Calculated properties

HSE06 gives the fluorine–strontium complex (F_O–Sr_Hf) in monoclinic HfO₂ in P2₁/c (charge 0, spin 1/2, on the O site with 3 Hf at a mean 2.08 Å, about C1 symmetry, nucleus: Sr with 1 F at 2.30 Å and 6 O at 2.31 to 2.47 Å, part of the defect, 2.37 Å from the atom with the most spin) (remark: this charge is never the stable one) a Voronoi spin population of the atom of 0.018 electrons, an atomic s spin population ρ_s (PAW sphere) of 0.008 electrons, a site-projected net spin of p character (PAW sphere) of 0.010 electrons, a d contribution to the site's PAW-sphere spin magnetisation of 0.010 electrons and a f component of the site's PAW-sphere spin magnetisation of 0.002 electrons.